MgLaCuAsP [Cm] / AM05 (remark: doubtful) / m_e*: 0.48 m_0
TiMn2O6 [P-31m] / GAM (remark: not the ground state; doubtful) / m_e*: 0.74 m_0
CdSnO3 (cadmium metastannate) [No. 11] / DFT-r2SCAN / m_e*: 0.23 m_0
LiZnCl3 [No. 36], freestanding sheet, 2-layer-thick film / vdW-DF3-opt2 / m_e*: 0.44 m_0